{"compound": "Ni₂Ru₃", "space_group": "Immm", "method": "r²SCAN", "computed band-gap energy [eV]": 0.0}